When the Al_Rh-N_i pair in cubic Rh (space group Fm-3m) (108-site supercell, pair separation 3.38 Å, 3 common host neighbors, N coordinated by 6 Rh) is calculated with r2SCAN meta-GGA, the shortest nitrogen-rhodium distance is 1.99 angstrom.